{"formula": "hydroxylated monoclinic HfO2 (-111) facet with 2.3 terminal OH and 2.3 μ-OH groups per nm²", "case": "surface Hf atom (bonded to 6 O, and to O of the adsorbate; 1.8 Å below the adsorbate-free surface's top heavy atom; one of 2 alike) beside reacted 2,2,6,6-tetramethyl-3,5-heptanedione (enol) (split into C11H19O2 (on Hf) and H (on O)), surface coverage 0.57 nm⁻²", "xc": "r2SCAN on r2SCAN+rVV10 geometries", "remark": "other products may be lower", "Bader charge of Hf (ground state) [e]": 2.68, "Bader charge of Hf (with the core hole, counting its charge) [e]": 2.83}
{"formula": "vanadium nitride", "sg": "P-6m2", "case": "vacancy-assisted hafnium migration, occupying the V lattice site, associated with a missing V atom", "xc": "r2SCAN", "remark": "a structure wasn't relaxed in its final electronic state", "Bader charge of Hf (at the transition state) [e]": 2.06, "magnetic moment of Hf (at the transition state) [μB]": 0.01, "relaxation volume (at the transition state) [Å³]": 7.7, "shortest Hf-N distance (at the transition state) [Å]": 2.11, "shortest Hf-V distance (at the transition state) [Å]": 2.68}
{"formula": "hexagonal La2O3", "sg": "P-3m1", "case": "Hf on La's site next to interstitial O, charge -1, atom: Hf with 5 O at 1.95 to 2.20 Å, part of the defect", "xc": "r2SCAN", "Bader charge of Hf (ground state) [e]": 2.51}
{"formula": "TMS-functionalized α-cristobalite SiO2(101) with 2.4 O-TMS and 2.4 OH per nm²", "case": "Hf atom (in a molecule with no bond to the surface; bonded to 4 N) of intact adsorbed Hf(NEt2)4, surface coverage 0.61 nm⁻²", "xc": "r2SCAN on r2SCAN+rVV10 geometries", "remark": "one of several forms of this termination", "Bader charge of Hf (ground state) [e]": 2.31, "Bader charge of Hf (with the core hole, counting its charge) [e]": 2.30, "adsorbate's gain of Bader electrons with the core hole (which overstates the charge transfer)": 0.05}
{"formula": "amorphous HfO2 between Ti3AlC(001) electrodes", "case": "Hf atom (bonded to 7 O at 2.02 to 2.55 Å and 1 Cl at 2.63 Å; bonded to the added Cl; 3.1 Å into the amorphous HfO2 from the electrode's outer plane) at Cl on O's site (1.9 Å into the amorphous HfO2 from the electrode's outer plane) in a stack", "xc": "r2SCAN", "remark": "one small model of the interface; the stack's own moments are left out", "Bader charge of Hf (ground state) [e]": 2.67, "gain of electrons on the atom with a core hole (in the bands within about 1 eV of the Fermi level)": 0.54}
{"formula": "hydroxylated anatase TiO2(001), with 4.7 terminal OH per nm²", "case": "Hf atom (bonded to 4 Br, and to 4 O of the surface) of intact adsorbed HfBr4, coverage 0.78 per nm²", "xc": "r2SCAN on r2SCAN+rVV10 geometries", "remark": "the real surface's full reconstruction is left out", "Bader charge of Hf (ground state) [e]": 2.44, "Bader charge of Hf (with the core hole, counting its charge) [e]": 2.44, "adsorbate's gain of Bader electrons with the core hole (which overstates the charge transfer)": 0.54}
{"formula": "clean NiSi(010) slab (Miller indices referred to the Pnma cell with b shortest)", "case": "Hf atom (bonded to 3 N and 5 C) of intact adsorbed HfCp(NMe2)3, surface coverage 0.44 nm⁻²", "xc": "r2SCAN on r2SCAN+rVV10 geometries", "remark": "the thin slab distorts; the surface is metastable, as it has a lower form", "Bader charge of Hf (ground state) [e]": 2.22, "Bader charge of Hf (with the core hole, counting its charge) [e]": 2.00, "adsorbate's gain of Bader electrons with the core hole (which overstates the charge transfer)": 0.86}
{"formula": "amorphous Ta2O5 with 4.7 OH per nm²", "case": "Hf atom (bonded to 4 Cl, and to 2 O of the surface) of intact adsorbed HfCl4, coverage 0.79 per nm²", "xc": "r2SCAN on r2SCAN+rVV10 geometries", "remark": "one small patch, and a learned potential made the glass; the surface is metastable, as it has a lower form", "Bader charge of Hf (ground state) [e]": 2.49, "Bader charge of Hf (with the core hole, counting its charge) [e]": 2.53, "adsorbate's gain of Bader electrons with the core hole (which overstates the charge transfer)": 0.31}
{"formula": "titanium aluminum nitride Ti2AlN", "sg": "P63/mmc", "case": "Hf_Ti", "xc": "r2SCAN", "Bader charge of Hf [e]": 1.40, "magnetic moment of Hf [μB]": 0, "relaxation volume [Å³]": 5.5, "shortest Hf-N distance [Å]": 2.16}
{"formula": "palladium silicide", "sg": "P-62m", "case": "vacancy-assisted hafnium migration, occupying the Pd lattice site, associated with a missing Pd atom", "xc": "r2SCAN", "Bader charge of Hf (at the transition state) [e]": 1.78, "magnetic moment of Hf (at the transition state) [μB]": 0, "relaxation volume (at the transition state) [Å³]": 8.0, "shortest Hf-Pd distance (at the transition state) [Å]": 2.73, "shortest Hf-Si distance (at the transition state) [Å]": 2.81}
{"formula": "Mo(110) with one threefold-site O atom per two top-layer Mo atoms (2×1 periodicity)", "case": "Hf atom (bonded to 4 N, and to 2 O of the surface) of intact adsorbed Hf(NEtMe)4, surface coverage 0.55 nm⁻²", "xc": "r2SCAN on r2SCAN+rVV10 geometries", "remark": "at best metastable, as a reacted form is lower", "Bader charge of Hf (ground state) [e]": 2.44, "Bader charge of Hf (with the core hole, counting its charge) [e]": 2.40, "adsorbate's gain of Bader electrons with the core hole (which overstates the charge transfer)": 0.69}
{"formula": "m-HfO2(010) between two Mo(110) contacts (5.6 extra O/nm²)", "case": "Hf atom (bonded to 6 O at 2.02 to 2.21 Å and 1 H at 2.15 Å; bonded to the added H; 3.2 Å into the monoclinic HfO2(010) from the electrode's outer plane) at H on O's site (1.8 Å into the monoclinic HfO2(010) from the electrode's outer plane) in a stack", "xc": "r2SCAN", "remark": "one small model of the interface", "Bader charge of Hf (ground state) [e]": 2.66, "gain of electrons on the atom with a core hole (in the bands within about 1 eV of the Fermi level)": 0.40}